DFT results

According to HSE06 hybrid DFT, the complex formed by a hydrogen interstitial and a missing nitrogen atom in BN (boron nitride) [F-43m, no. 216] (charge +1, spin 1/2, about C3v symmetry, nucleus: B with 4 N at 1.55 to 1.59 Å, 4.3 Å from the atom with the most spin, mean of 3 alike) (remark: in a test radical the isotropic part was over 25% off the all-electron value) has a principal ¹¹B hyperfine coupling constant of smallest magnitude of 5.95 MHz, a boron-11 HFC principal value (second largest in magnitude) of 6.08 MHz, a boron-11 HFC principal value (largest in magnitude) of 8.89 MHz and a core-polarization correction to the ¹¹B Fermi-contact hyperfine coupling of -0.58 MHz.